Calculated properties

Calculations on a Zn atom (bonded to 4 O; 2.69 Å from the defect) at interstitial H (charge +1; as a hydroxyl; nearest metals Ga at 2.4 Å, Zn at 2.7 Å, Zn at 2.9 Å, Zn at 2.9 Å and Ga at 3.1 Å) in InGaZnO₄ in a low-density amorphous state at 5.24 g/cm³ with r2SCAN (remark: not checked against measurements; a learned potential made the glass; without the cell's charged background, about 0.2 eV higher per unit of positive charge; with the core hole its sign may differ) yield an initial-state Zn 1s core-level binding energy shift relative to the Zn average in the defect-free film of -0.14 eV and a Zn 1s BE shift (initial state only, same atom, defective minus pristine) of 0.25 eV.